Simulation summary

| compound | symmetry | functional | result |
|---|---|---|---|
| Sr<sub>3</sub>LuB<sub>3</sub>O<sub>9</sub> | No. 148 | HSE06 hybrid DFT | calculated minimum direct band gap 6.61 eV; calculated E<sub>g</sub> (with SOC) 6.54 eV |
| Al<sub>8</sub>Ni<sub>4</sub>Y | No. 139 | r2SCAN meta-GGA | average imaginary part of the interband relative permittivity (800–2500 nm) 37 |
| ZnCo<sub>2</sub>Ti | No. 225 | r2SCAN meta-GGA | mean atoms-in-molecules (AIM) basin volume for Ti 9.3 Å³; mean atoms-in-molecules (AIM) basin volume for Co 13.7 Å³; mean atoms-in-molecules (AIM) basin volume for Zn 12.1 Å³ |
| Ga<sub>4</sub>IrBa | No. 51 | r2SCAN meta-GGA | spectral reflectance R(λ) at 450 nm 49 %; spectral reflectance R(λ) at 550 nm 52 %; spectral reflectance R(λ) at 633 nm 49 %; spectral reflectance R(λ) at 650 nm 49 % |
| NiBaLiF<sub>6</sub> | No. 9 | r2SCAN+U | conduction-band effective mass 31.00 m0 |
| Au<sub>4</sub>Pt<sub>2</sub>La | No. 139 | r2SCAN meta-GGA | N_5d(E<sub>F</sub>) of La in states/(eV·La atom) 0.69; N_4f(E<sub>F</sub>) of La in states/(eV·La atom) 0.076; N_5d(E<sub>F</sub>) of Pt in states/(eV·Pt atom) 0.33; N_5d(E<sub>F</sub>) of Au in states/(eV·Au atom) 0.080 |
| SnInBa | No. 194 | r2SCAN meta-GGA | ρλ product along the least favorable axis 95.3 ×10⁻¹⁶ Ω m² |
| Pd<sub>4</sub>ZrCa<sub>3</sub> | No. 123 | r2SCAN meta-GGA | shear modulus 28.2 GPa; Young's modulus 74.8 GPa; transverse contraction ratio 0.33; theoretical density 6.30 g/cm³; B 72.4 GPa; universal elastic anisotropy index 0.21 |
| RhReHf<sub>2</sub> | No. 225 | r2SCAN meta-GGA | V/N 17 Å³/atom |
| Na4SiSe4 | Pnma | r2SCAN with spin–orbit coupling | valence-band spin splitting 0.00 meV; linear-in-k valence-band spin-splitting parameter 0.00 eV Å; conduction-band spin splitting 0.00 meV; SOC-induced spin-splitting parameter α (conduction band) 0.00 eV Å |
| IrMnO<sub>6</sub> | No. 5 | r2SCAN+rVV10 | magnitude of m<sub>s</sub>(Mn) with SOC 2.20 μ_B; magnitude of m<sub>s</sub>(Ir) with SOC 0.27 μ_B; magnitude of m<sub>s</sub>(O) with SOC 0.16 μ_B |
| GaInYLa | No. 99 | r2SCAN meta-GGA | N_5d(E<sub>F</sub>) of La in states/(eV·La atom) 0.78; N_4f(E<sub>F</sub>) of La in states/(eV·La atom) 0.13; N_4d(E<sub>F</sub>) of Y in states/(eV·Y atom) 0.59; N_5s(E<sub>F</sub>) of In in states/(eV·In atom) 0.054; N_5p(E<sub>F</sub>) of In in states/(eV·In atom) 0.33; N_4s(E<sub>F</sub>) of Ga in states/(eV·Ga atom) 0.057 |
| BiK<sub>3</sub>Br<sub>6</sub> | No. 14 | r2SCAN+rVV10 | VBM-referenced center of mass of the occupied Br 4p partial DOS -1.10 eV |
| Ni<sub>2</sub>TaTeSe<sub>2</sub> | No. 11 | r2SCAN+rVV10 | V/N 21 Å³/atom |
| KIrCl6 | F-43m | HSE06 hybrid DFT | calculated minimum direct band gap 0.83 eV |
| NaFe<sub>2</sub>HP<sub>2</sub>O<sub>8</sub> | No. 2 | r2SCAN+U | ΔE<sub>f</sub> -2.1 eV atom⁻¹ |
| La6Ge2Si | Immm | r2SCAN meta-GGA | optical absorption per unit volume of a small spherical particle in water between 400 and 700 nm 16 μm²/μm³; optical absorption per unit volume of a small spherical particle in water between 700 and 1350 nm 4.7 μm²/μm³ |
| C<sub>28</sub>H<sub>26</sub>Cl<sub>6</sub>N<sub>4</sub>Pt | No. 2 | r2SCAN with spin–orbit coupling | valence-band spin splitting 0.00 meV; linear-in-k valence-band spin-splitting parameter 0.00 eV Å; conduction-band spin splitting 0.00 meV; SOC-induced spin-splitting parameter α (conduction band) 0.00 eV Å |
| Rh<sub>3</sub>Ti<sub>2</sub>Sc | No. 123 | r2SCAN meta-GGA | g(E<sub>F</sub>) 0.85 per eV per atom |
| Ba6RhPd | P-31c | r2SCAN meta-GGA | net spin moment 0.1 μ_B/atom |
| Co<sub>6</sub>MoTa | No. 187 | r2SCAN meta-GGA | ΔE<sub>f</sub> 0.0 eV atom⁻¹ |
| Li3AuGa2 | I41/amd | r2SCAN meta-GGA | plasma frequency ω<sub>p</sub> 6.39 eV; √⟨v_F²⟩ 9.69 ×10⁵ m/s; product of electrical resistivity ρ and carrier mean free path λ 12.1 ×10⁻¹⁶ Ω m²; lowest Drude plasma frequency 5.54 eV; ω<sub>p</sub>,max 6.78 eV; ρλ product along the best axis 10.7 ×10⁻¹⁶ Ω m² |
| GaBi<sub>3</sub>O<sub>6</sub> | No. 36 | r2SCAN meta-GGA | ⟨q<sub>Bader</sub>⟩(Bi) 1.95 e; ⟨q<sub>Bader</sub>⟩(Ga) 1.86 e; ⟨q<sub>Bader</sub>⟩(O) -1.28 e |
| Pd<sub>14</sub>MnMg | No. 123 | r2SCAN meta-GGA | electric field gradient (EFG) V<sub>zz</sub> at magnesium nuclei -0.08 ×10²¹ V/m²; quadrupole asymmetry parameter for magnesium 0.00; magnitude of e²qQ/h at the Mg site 0.408 MHz; highest Mg NQR frequency 0.122 MHz; electric field gradient (EFG) V<sub>zz</sub> at manganese nuclei -0.18 ×10²¹ V/m²; quadrupole asymmetry parameter for manganese 0.00 |
| NpSc<sub>2</sub>Ag<sub>2</sub>Se<sub>6</sub> | No. 12 | r2SCAN+rVV10 shifted to the HSE06 gap | refractive index n for 589 nm light polarised almost normal to the a–b plane 3.11; refractive index along the b axis at 589 nm 3.44; refractive index at 589 nm for light polarized at 5° to a 3.58 |
| Ru<sub>3</sub>NpRb<sub>2</sub>O<sub>12</sub> | No. 3 | r2SCAN meta-GGA | magnitude of m<sub>s</sub>(Np) with SOC 0.92 μ_B; net spin moment μ<sub>S</sub> from a spin-orbit calculation 0.82 μB per formula unit |
| C<sub>16</sub>H<sub>12</sub>Ca<sub>3</sub>N<sub>2</sub>O<sub>16</sub> | No. 2 | r2SCAN+rVV10 | ΔE<sub>f</sub> -1.1 eV atom⁻¹ |
| AmCePo<sub>6</sub> | No. 38 | r2SCAN+rVV10 | g(E<sub>F</sub>) 0.62 per eV per atom |
| Ga<sub>2</sub>Ir<sub>7</sub>La<sub>3</sub> | No. 166 | r2SCAN meta-GGA | per-atom electron population of the occupied Ga(4s) states 1.1; band center ε_4s − E<sub>F</sub> of occupied Ga states -7.38 eV; per-atom electron population of the occupied Ga(4p) states 2.1; band center ε_4p − E<sub>F</sub> of occupied Ga states -4.07 eV |
| NdPSe<sub>4</sub> | No. 2 | r2SCAN+rVV10 | nearest-neighbour P–Se distance 2.16 Å; nearest-neighbour Nd–Se distance 2.94 Å |
| ZnPtSr<sub>2</sub>N | No. 11 | r2SCAN meta-GGA | C<sub>46</sub> 4.0 GPa |
| Zr<sub>2</sub>AcLiN<sub>4</sub> | No. 63 | r2SCAN with spin–orbit coupling | valence-band spin splitting 0.00 meV; linear-in-k valence-band spin-splitting parameter 0.00 eV Å; conduction-band spin splitting 0.00 meV; SOC-induced spin-splitting parameter α (conduction band) 0.00 eV Å |